orthorhombic Ni₂CoTe₂ (010) surface (#72), 20.7 Å thin film | r2SCAN+rVV10 | work function: 4.44 eV
hexagonal Pd₅Ba (#191), zinc incorporated on the palladium sublattice (Zn_Pd) (8-fold site), 1 out of 30 | HSE12 | density of states within about 0.4 eV of the Fermi level: 0.499 states/eV per atom
Y2RhSi2 (C2/m), Ag substituting for Rh, 1 in 6 | WC (remark: doubtful: it includes the strain energy of another functional's geometry) | substitution energy: 1.69 eV
monoclinic Ge₅Te₆ (110) surface (#12), 11.6 Å thin film | DFT-LDA | ionization potential: 4.76 eV
Be4SbAsN6 (Cm) | PET-OMat-S (machine-learned potential) | shear modulus (Hill average): 127.7 GPa | Young's modulus (Hill average): 306.0 GPa | highest zone-centre vibration of the computed cell: 770.1 cm⁻¹ | energy of mixing from Be2SbN3 and Be2AsN3 in the Cmc21 structure: 9.308 meV/atom | Poisson's ratio (Hill average): 0.199 | longitudinal speed of sound in a polycrystal: 8.509 km/s
trigonal V₂Nb₄C₃ (101̄0) surface (#157), 4.6 Å thin film | HISS | theoretical band gap: 0.00 eV
monoclinic AuBS₂ (#4) | WC | hole mass (harmonic mean over directions): 0.654 m_e
tetragonal HfGeTe (100) surface (#129), 9.6 Å thin film | r2SCAN meta-GGA (remark: doubtful: it includes the strain energy of another functional's geometry) | surface energy: 1.22 J/m²
Sc2AlNbO7 (Cm), neutral O vacancy (site 4 of 5), 33-atom cell | DSH | theoretical gap between filled and empty levels: 3.963 eV
WMoSSe3, sheet | HSE06 hybrid DFT (remark: doubtful) | electron affinity: 3.83 eV
tetragonal ZnTl₂SiTe₄ (#121) | PET-OMat-S (machine-learned potential) | shear modulus (Hill average): 10.37 GPa | Young's modulus (Hill average): 26.62 GPa | elastic constant C11: 30.63 GPa | elastic constant C12: 15.18 GPa | elastic constant C13: 10.51 GPa | elastic constant C33: 54.51 GPa
tetragonal ZnPd₁₄Sc (#123), neutral zinc on the palladium site (Zn_Pd) (site 3 of 5), 32-atom cell, chemical potentials of the pure elements | r2SCAN meta-GGA | formation energy: -1.21 eV
cubic Sc₆Y₂O (#225) | r2SCAN+D3(BJ) | density of states within about 0.4 eV of the Fermi level: 1.413 states/eV per atom
orthorhombic InTl₄I₅ (010) surface (#71), 13.7 Å thin film | r2SCAN meta-GGA | surface energy: 0.08 J/m²
MgPt4Ni4 (I4/mmm) | r2SCAN meta-GGA | net magnetic moment: 0.44 μB per atom
trigonal Ti₄ZrHfN₆ (#156), neutral nitrogen vacancy defect (Vac_N) (site 5 of 6), 48-atom cell, chemical potentials of the pure elements | SOGGA (remark: doubtful: it includes the strain energy of another functional's geometry) | formation energy: 2.81 eV
tetragonal ZnPtSr (100) surface (#129), 10.8 Å thin film | r2SCAN+SOC | surface energy: 0.90 J/m²
In3Al3N4As2 (Cm), neutral In vacancy (site 1 of 3), 36-atom cell, from the pure elements | BEEF-vdW (remark: doubtful: it includes the strain energy of another functional's geometry) | formation energy: -1.55 eV
La₃B₂N₄, thin (100)-oriented layer, t ≈ 7 Å, outermost La atoms replaced with Y | HSE06 hybrid DFT | work function: 3.13 eV
monoclinic TiCs₂F₄Cl₂ (010) surface (#12), 6.9 Å thin film | DFT (PBEsol) | surface energy: 0.12 J/m²
tetragonal InNb₅ (110) surface (#123), 4.8 Å thin film | PET-OMAD-S (machine-learned potential) | surface energy: 1.81 J/m²
CoNiSn4 (R-3m), (11-20) surface, 4.3 Å film | DFT (PBEsol) | density of states within about 0.2 eV of the Fermi level: 0.755 states/eV per atom
In₃Pd₂Ca₂, thin (110)-oriented layer, thickness: approx. 8 Å, indexing: ordered cell, substitution: Li for outermost Ca | r2SCAN meta-GGA | density of states within about 0.2 eV of the Fermi level: 0.501 states/eV per atom
trigonal AlCo₂Si₂ (#164), arsenic incorporated on the cobalt sublattice (As_Co), with 5.56% arsenic | r2SCAN meta-GGA | density of states within about 0.4 eV of the Fermi level: 0.227 states/eV per atom
orthorhombic Al₅CoSc₃ (#38), neutral scandium on the aluminum site (Sc_Al) (6-fold site), 36-atom simulation cell | DFT (PBEsol) | density of states within about 0.4 eV of the Fermi level: 0.575 states/eV per atom
tetragonal InNi₂O₄ (#141), hydrogen incorporated on the oxygen sublattice (H_O), 1 out of 16 | HSE06 hybrid DFT (remark: doubtful: it includes the strain energy of another functional's geometry) | substitution energy: 1.37 eV
InPdPtLa, thin (101̄0)-oriented layer, t ≈ 8 Å, outermost La atoms replaced with Y | DFT (PBEsol) | work function: 3.88 eV
orthorhombic Hg₃STe₂ (100) surface (#44), 8.9 Å thin film | r2SCAN meta-GGA | surface energy: 0.13 J/m²
NaLi3H4Se4 (P2) | PET-OMAD-S (machine-learned potential) | volume: 19.0 Å³ per atom
tetragonal TaRb₂SCl₅ (#107), arsenic incorporated on the sulfur sublattice (As_S), 1 out of 4 | r2SCAN+D3(BJ)-ATM | net spin moment of the cell: 1 μB | largest spin moment on one atom: 0.397 μB
orthorhombic Nb₃Ti₃Si₄ (#38), neutral silicon vacancy defect (Vac_Si) (site 3 of 3), 30-atom simulation cell | DFT (PBEsol) | density of states within about 0.4 eV of the Fermi level: 0.587 states/eV per atom
cubic Pt₇Ge (#225), neutral platinum vacancy defect (Vac_Pt) (next to 2 Ge and 10 Pt), 32-atom supercell, Ge-rich conditions | r2SCAN meta-GGA | formation energy: 0.25 eV